Simulation summary

| Compound | Case | Theory | Remark | Domain wall energy density [mJ/m²] | Barrier for the whole wall to move one step, with oxygen staying in its cation tetrahedron [mJ/m²] |
|---|---|---|---|---|---|
| 180° domain wall on (010) in polar orthorhombic (Pca21) HfO2 | with the tetragonal pattern reversed and the polar layers in register, which is locally Pbca | LDA on r²SCAN+rVV10 geometries | not checked against measurements | -39.9 | 578.7 |